LaYGeMoO8 (I-4) by LC-ωPBE (remark: doubtful: the cell and its end members may not have kept one structure) => E_mix (ref. La2GeMoO8 and Y2GeMoO8, both I-4) 13.94 meV atom⁻¹